DFT results

With r2SCAN+U+rVV10, we obtain for TcMnBr6 (space group P-31m) (remark: the magnetic order is undecided) a net magnetic moment μ of 0.00 μB/atom.
With GGA-PBE, we obtain for Ir7Ce2 (space group R-3m) a net magnetic moment μ of 0.00 μB/atom.
Calculations on AlLa2Ge2 (space group Cmcm) with r²SCAN (remark: the magnetic order is undecided) yield a net magnetic moment μ of 0.12 μB/atom.
With GGA-PBE, we obtain for ReTaB3 (space group Cmcm) a net magnetic moment μ of 0.00 μB/atom.